DFT results

formula, system, method, remark, Ir-C separation at the saddle point for the dissociating bond [Å], "ν‡ (magnitude of the imaginary frequency, fixed slab) [1/cm]", net adsorbate charge at the transition state from Bader analysis [e], zero-point energy correction to the forward activation energy [eV]
"decomposition of adsorbed Ir(cyclo[C(CH2)CHCHCHCH])(1,3-cyclohexadiene) to adsorbed Ir(1,3-cyclohexadiene) and adsorbed cyclo[C(CH2)CHCHCHCH] on the (100) surface of iridium", "chd: 1,3-cyclohexadiene", rev-vdW-DF2, "the barrier may be far too high, as the path may not begin at the reactant's lowest pose", 2.81, 62, -0.23, -0.01